formula	case	method	remark	result
α-cristobalite SiO2(101) with 4.9 single silanols per nm²	reaction O-WCl4* + AlEt3 → O-WEtCl3* + AlEt2Cl (ligand swap with a co-reactant; following O-H* + WCl5 → O-WCl4* + HCl; the grafted W is bonded to one O and one OH of the surface), 1.63 nm² cell	r²SCAN+rVV10	not checked against measurements; a lower path may exist	forward reaction barrier from the adsorbed state 0.17 eV; ΔETS with reactants at infinite separation as reference -1.15 eV; reverse activation energy from the adsorbed products 0.94 eV; energetic span of the reaction path, desorption included (largest rise from any state to a later one) 1.30 eV
clean Si(111)-(2×2) adatom reconstruction	reaction PCl3(g) → PCl2* + Cl* (dissociative adsorption; PCl2 goes to the Si adatom and Cl to the Si rest atom) at an adatom and the nearest rest atom (bare Si and bare Si), 1.54 nm² slab cell	HSE06-D3(BJ)//r²SCAN+rVV10	r2SCAN+rVV10 missed its lab check on barriers	forward reaction barrier from the adsorbed state 0.29 eV; ΔETS with reactants at infinite separation as reference -0.47 eV; reverse barrier 2.54 eV; effective energy barrier (largest climb from any state to any later state on the path) 0.29 eV
H-covered Ge(110)	reaction GeH3SiH3(g) + H* → SiH3* + GeH4(g) (exchange with a surface group; the two bonds swap partners) at a surface Ge atom, 1.36 nm² cell	r²SCAN+rVV10	not checked against measurements	forward reaction barrier from the adsorbed state 2.19 eV; ΔETS with reactants at infinite separation as reference 1.97 eV; reverse activation energy from the adsorbed products 2.33 eV; energetic span of the reaction path, desorption included (largest rise from any state to a later one) 2.19 eV
β-Si3N4(0001) with NH2 at 6.0 × 10¹⁴ cm⁻² and NH at 6.0 × 10¹⁴ cm⁻²	reaction N-H* + ZrCp(NMe2)3 → N-Zr(NMe2)3* + CpH (first ligand exchange), periodic cell with a 1.50 nm² cross section	HSE06-D3(BJ)//r²SCAN+rVV10	r2SCAN+rVV10 missed its lab check on barriers; a higher saddle may lie on the way	barrier height ΔE‡ referenced to the adsorbed reactant state 2.06 eV; saddle-point energy relative to the reactant asymptote 1.19 eV; reverse activation energy relative to the adsorbed products 1.03 eV; overall barrier for reaction and desorption, taken as the largest uphill energy difference from any earlier to any later state 2.06 eV